compound & case & functional & remark & base-10 logarithm of the uptake rate on Ru(0001) relative to SiOCH at 150 °C \\
\hline
Ru(0001) (bare) versus SiOCH, represented by methylated amorphous SiO2 with 2.8 Si–CH3 and 1.4 OH per nm² & initial uptake of tricarbonyl(trimethylenemethane)ruthenium after the inhibitor C6H6 (100 Pa; a full layer wherever it stays), under 10 Pa of precursor & transition-state theory on r2SCAN+rVV10 (no better than guessing on published processes) & this method missed its lab check on sticking probabilities; first steps on ideal surfaces, not a film's selectivity; one patch of a glass that a learned potential made; the slab may have a lower form; this approach missed its lab check on selectivity; uptake on Ru(0001) is rough; uptake on SiOCH may be too low & -4.7 \\